According to r2SCAN+rVV10, a surface W atom (bonded to 10 W, and to S of the adsorbate; level with the adsorbate-free surface's top heavy atom) beside intact adsorbed thiophene on adsorbate-free W(110) (0.88 nm⁻² coverage) (remark: at best metastable, as a reacted form is lower) has a min. W-W bond distance of 2.69 Å, a max. W-W bond distance of 3.19 Å and a distance from surface W to the bonded S atom of the adsorbate of 2.47 Å.